First-principles data

formula & symmetry & case & method & remark & result \\
\hline
fragmentation of SiH₂OCH(CH₂N(CH₃)₂)(CH₃) adsorbed on Ni(111) into the surface species SiH₂ and 1-(dimethylamino)propan-2-olate & - & dmap: 1-dimethylamino-2-propoxide & optB88-vdW//rev-vdW-DF2 & the same calculation in rev-vdW-DF2 missed its lab check & barrier height from the adsorbed reactant to the transition state 0.81 eV \\
perovskite-phase BaTiO₃ & - & epitaxial (001) film fully strained on SrMoO₃, monoclinic Cm phase & r²SCAN+rVV10 & not checked against measurements & strain energy with respect to the stress-free structure 5.4 meV per formula unit; average biaxial stress (+ tensile, − compressive) -1.3 GPa; applied in-plane strain ε∥ (biaxial, tensile > 0) -1.11 % \\
O vacancy with 2 N in place of 2 O beside it near the interface of amorphous Al₂O₃ on amorphous InGa₃Zn₂O₈ & - & at a depth of 0.3 Å in amorphous InGa₃Zn₂O₈ from interface 1 & HSE06 & one site in one model; includes a wider rearrangement of the stack; this method missed its lab check & (+3/0) charge transition level above the a-InGa₃Zn₂O₈ VBM 2.09 eV \\
Au₃In & Pmmn & a < b setting & PBEsol + Boltzmann transport & the same calculation in r2SCAN missed its lab check & phonon-limited electrical resistivity along a at 373 K 9.35 μΩ·cm; phonon-limited electrical resistivity along b at 373 K 13.0 μΩ·cm; ρc(373 K), phonon-limited 13.4 μΩ·cm; orientationally averaged phonon-limited resistivity at 373 K 11.6 μΩ·cm \\
gas-phase reaction Hf(CH3O)3Cp + Si(OH)2(OSiH3)2 → Hf(OSi(OH)(OSiH3)2)(CH3O)3 + CpH & - & second reactant: a molecular model of a geminal silanol; surface modeled: silica & ωB97M-V//ωB97X-D3(BJ) & not checked against measurements & ΔH of reaction at 298 K -21.3 kJ/mol; reaction Gibbs free energy (T = 100 °C, p = 1 bar) -14.6 kJ/mol; reaction Gibbs free energy (T = 200 °C, p = 1 bar) -12.4 kJ/mol; reaction Gibbs free energy (T = 300 °C, p = 1 bar) -10.2 kJ/mol; reaction Gibbs free energy (T = 400 °C, p = 1 bar) -7.8 kJ/mol \\
EtI adsorbed on diamond(100)-(2×1), with one H on each dimer atom & - & coverage 0.99 per nm², intact & RPBE-D3//r²SCAN+rVV10 & not checked against measurements & E_ads (negative for stable adsorption) -0.36 eV \\
(001)-oriented SrRuO₃/P4mm-PbTiO₃/SrRuO₃ heterostructure with SrO-terminated electrodes under short-circuit boundary conditions & - & 17 cation planes thick, ending in TiO2, cubic perovskite SrRuO3 strained to fit the film, abrupt single-domain model, with Zr in place of all the outermost cations at its top interface, polarized toward the top interface, planes counted from the interface that the polarization points away from & r²SCAN+rVV10 & not checked against measurements & LDOS at EF (cation plane 7) 7.9e-07 per eV per cation; LDOS at EF (cation plane 8) 4e-07 per eV per cation; LDOS at EF (cation plane 9) 1.5e-07 per eV per cation; LDOS at EF (cation plane 10) 4.5e-08 per eV per cation; LDOS at EF (cation plane 11) 8.8e-07 per eV per cation; LDOS at EF (cation plane 12) 1.7e-07 per eV per cation \\
isolated system of one neutral helium atom and one neutral tungsten atom & - & lowest potential curve found, separated-atom asymptote set to zero & scalar-relativistic MP2 & not checked against measurements & interatomic potential at 0.35 Å 671.0 eV; interatomic potential at 0.4 Å 474.3 eV; interatomic potential at 0.45 Å 342.0 eV; interatomic potential at 0.5 Å 250.8 eV \\
MoF₄* → MoF₃* + F* on Mo(111) & - & - & harmonic transition-state theory on optB88-vdW//rev-vdW-DF2 & the same calculation in rev-vdW-DF2 missed its lab check on barriers; no saddle, as the path falls straight to the products; a reactant or product has no intact minimum & log10 kb (s⁻¹ per site, unit coverages) at 300 °C 4.4 \\
C_Si substitutional defect at the Σ5 (310)[001] symmetric tilt GB in NiSi₂ (fluorite) & - & replacing Si at the most compressed boundary site, coverage of one solute atom per 0.92 nm² & r2SCAN & not checked against measurements; the solute relaxes over 1 Å off that site & solute binding energy relative to a substitutional site in bulk NiSi₂, negative if bound 0.28 eV \\
bare TiN(100) & - & reaction WCl5 → WCl4* + Cl* at a full inhibitor layer of acetic acid (bound by AcOH → C2H3O2* + ½ H2; 5.6 per nm²), 1.78 nm² cell, gas at 10 Pa & transition-state theory on r²SCAN+rVV10 & not checked against measurements; a higher saddle may lie on the way; each molecule is taken to wait as the bound ion; the adsorbed precursor is ionized, so this holds only at about one per cell; with estimated vibrations & log10 of the prefactor of the reaction from the adsorbed state in s⁻¹ at 400 °C 10.6; log10 k_fwd (k_fwd in s⁻¹, adsorbed reactant) at 400 °C -10.7 \\
the gas-phase dissociative ionization e⁻ + TiCl(OH)2 → TiCl(OH)⁺ + OH + 2 e⁻ & - & - & ωB97M-V//ωB97X-D3(BJ) & not checked against measurements & thermochemical threshold at 0 K 12.40 eV \\
amorphous HfO2 with 6.7 OH per nm² & - & reaction [C6H6N]* + HfCl4 → Cl* + [C6H6N]HfCl3 at a full inhibitor layer of aniline (bound by aniline + OH* → C6H6N* + H2O; 4.2 per nm²), less one molecule per cell,, 1.19 nm² cell, gas at 10 Pa & transition-state theory on HSE06-D3(BJ)//r²SCAN+rVV10 & not checked against measurements; from a constrained structure, not a true saddle; one patch of a glass that a learned potential made; the products lie above the transition state; with estimated vibrations & common logarithm of the net per-site reaction rate in s⁻¹ at 150 °C, competition from other reactions ignored -0.3; common logarithm of the net per-site reaction rate in s⁻¹ at 250 °C, competition from other reactions ignored -0.6; common logarithm of the net per-site reaction rate in s⁻¹ at 350 °C, competition from other reactions ignored -0.7 \\
Ti(0001) with a terrace Br coverage of 3.4 nm⁻² & - & etch step *TiBr + *Br → TiBr2(g) (the Ti is an adatom, and takes Br from the terrace), 1.19 nm² slab cell & RPBE//r²SCAN+rVV10 & not checked against measurements; its electronic state is in doubt; r2SCAN+rVV10's magnetism here may be an artefact; the open-shell product is less sure & reaction energy with the separated products as the final state 3.61 eV; desorption energy (E_des) of the gas-phase product 3.69 eV \\
a-In–Ga–Zn–O with cation ratio In:Ga:Zn = 4:2:3 & - & O atom (bonded to 2 In and 2 Zn at 2.00 to 2.19 Å), pristine structure from quench run 5 & LAK on r²SCAN geometries & such values missed their lab check; a learned potential made the glass & ¹⁷O C_Q 2.34 MHz \\
HF attack on a Ga(OH)₂(H₂O)-PH₂ cluster representing GaP with Ga–P bond rupture in aqueous medium & - & 1 M etchant, 4 extra explicit solvent waters, competing path to the lowest found, bond from metal to incoming group forms first & r²SCAN-D4/SMD//B3LYP-D4 & this method missed its lab check; the metal has fewer neighbors than in many solids, so may react far more easily than its film; the metal may hold too few waters; ωB97M-V's barriers on metals are below measured ones & activation free energy at 25 °C (largest rise from the reactants or any earlier minimum) 60.4 kJ/mol \\